Calculated properties

DFT (r2SCAN) gives H|Ge1Si1|H at +0.3% strain with 6×10¹² holes per cm² a Stark shift of the gap of 21 meV. VASP (PBE, rigid bands) predicts that H|Si3|NC at +1.5% strain with 16×10¹² electrons per cm² has a Stark shift of the gap of -41 meV, a gate voltage of 2.08 V and a capacitance-equivalent thickness of 1.74 nm.